Calculated properties

Formula & Space group & Case & Theory & Remark & Result \\
\hline
cubic scandium trialuminide & Pm-3m, cubic & freestanding 0.71-nm-thick (111)-oriented thin film, 3 layers of atoms, upper face decorated with ordered fluorine adatoms at an areal density of 3.5 nm⁻² & DFT-r2SCAN & not checked against measurements & adsorption energy per F atom (against ½ F2, negative if bound, without zero-point energy) -4.72 eV \\
(2×1) reconstruction of clean Si(001) & - & band of the umbrella of SiH3 bonded to Ge (one mode per cell) at the reacting site after the step SiH4(g) → SiH3* + H* (at neighbouring atoms of two dimers in one row (bare Si and bare Ge)), 2.4 nm² surface cell & DFT-PBEsol & the product may have lower forms & harmonic wavenumber 798 cm-1 \\
4H-SiC & P63mc & Cl on C's site next to interstitial H, 4H polytype, charge -1, spin 1/2, on the hexagonal site of C, about C1 symmetry, nucleus: H with 1 Si at 1.49 Å, part of the defect, 5.26 Å from the atom with the most spin & PBEsol on HSE06 geometries & - & isotropic ¹H hyperfine coupling a -0.22 MHz; axial ¹H hyperfine coupling b (A∥ = a + 2b) 0.23 MHz; net spin on the atom (in its Voronoi cell) 0.000 electrons \\
F_Se in free-standing monolayer 1T-HfSe2 & - & - & DFT-HSE06 & depends on the cell's size; not checked against measurements & formation energy when neutral (from F2 gas and solid Se) -1.90 eV \\
wurtzite ZnO with La on 4.17% of the cation sites and compensating vacancies on 2.08% of the cation sites & - & stress-free, one quasi-random Zn45La2O48 cell & DFT-HSE06 & not checked against measurements & static permittivity perpendicular to c (at fixed strain) 9.38; static permittivity along c (at fixed strain) 10.06 \\
monoclinic tungsten(VI) oxide & P2_1/c, monoclinic & Y_W & DFT-HSE06 & the host's gap is unsure & transition level above valence band (-1/-3) 1.56 eV; transition level below conduction band (-1/-3) 1.55 eV \\
tetragonal pentamolybdenum trisilicide & - & - & DFT-PBEsol & not checked against measurements & electron-phonon coupling constant λ 0.492; transport electron-phonon coupling constant λ_tr (along a) 0.466; transport electron-phonon coupling constant λ_tr (along c) 0.490; logarithmic average phonon energy ω_log 22.3 meV \\
cubic trimolybdenum silicide & Pm-3n, cubic & freestanding [100]-oriented nanowire, 0.55 nm in diameter,, Mo6Si2 per period, 8 atoms in total & DFT-r2SCAN & magnetic here, unlike the bulk, perhaps spuriously & mean change in bond length on relaxing from the ideal cut -4.5 %; largest distance between nuclei across the wire 4.0 Å \\
the reactant complex of the gas-phase abstraction Al(CH3)2Cl + H → Al(CH3)2 + HCl & - & doublet & ωB97M-V//ωB97X-D3(BJ) & not checked against measurements & enthalpy at 298 K relative to the separated reactants -30.9 kJ/mol \\
t-Hf0.5Zr0.5O2 (110) slab in vacuum (P42/nmc, 6 cation layers) & - & hkl relative to a 3.6 Å × 3.6 Å × 5.2 Å cell, alternating Hf and Zr cation planes, each surface covered with 1 HF per 26 Å² cell & r²SCAN+rVV10 & not checked against measurements; it may have no barrier to the lower form; only metastable & change from the bulk in the spacing between cation layers 1 and 2 (counted from the surface, mean of both faces) 2.8 %; change from the bulk in the spacing between cation layers 2 and 3 (counted from the surface, mean of both faces) -0.3 %; change from the bulk in the spacing between cation layers 3 and 4 (counted from the surface, mean of both faces) 0.5 % \\
adatom of silicon on the Si-terminated (101) facet of NiSi in the MnP structure & - & most stable rearrangement of the surface atoms found with 1×1 periodicity & DFT-r2SCAN & not checked against measurements; this form of the face wouldn't be stable in equilibrium & effective formation energy (against the bulk, stoichiometric crystal at 300 °C) -0.23 eV \\
an isolated pair of neutral Ne and Hg atoms & - & lowest electronic state found, relative to the separate atoms & scalar-relativistic ωB97M-V & not checked against measurements & interaction energy (0.6 Å apart) 682.8 eV; interaction energy (0.7 Å apart) 402.1 eV; interaction energy (0.8 Å apart) 247.2 eV; interaction energy (0.9 Å apart) 156.8 eV; interaction energy (1 Å apart) 102.0 eV; interaction energy (1.1 Å apart) 67.00 eV \\
dissociative electron attachment to gas-phase InCl(OH) yielding In(OH)⁻ + Cl & - & - & r²SCAN-D4//ωB97X-D3(BJ) & not checked against measurements & thermochemical threshold energy at 0 K 2.00 eV \\
fluorinated monoclinic HfO2(-111) surface (18.3 F/nm²) & - & surface O atom (bonded to 3 Hf; 3.2 Å below the adsorbate-free surface's top heavy atom; one of 2 alike) beside intact adsorbed SiMe3(NMe2), θ = 0.76 nm⁻² & r²SCAN on r²SCAN+rVV10 geometries & the surface is metastable, as it has a lower form; a bond of the surface opens & Bader charge of O (ground state) -1.25 e; Bader charge of O (with the core hole, counting its charge) -0.76 e; range of the initial-state O 1s shifts over the like atoms (highest less lowest) 0.14 eV \\
perovskite phase of BaTiO3 & - & P4mm phase, (001) film, biaxial strain of -2%, a ≤ b in pseudocubic notation & r²SCAN+rVV10 & not checked against measurements; the cell is polar, so this may be a frozen ferroelectric's response & ionic polarization from formal charges 25.6 μC/cm² \\
dissociation of adsorbed cyclo[CH(SiI3)CHCHCHCH] into adsorbed Cp and adsorbed SiI3 on Si-terminated C54-TiSi2(111) & - & - & harmonic transition-state theory on rev-vdW-DF2 & this method missed its lab check on barriers; the surface itself rearranges; a lower path, on which other bonds change too, may exist & log10 of the backward rate constant in s⁻¹ (300 °C, per site at unit coverages) -2.0 \\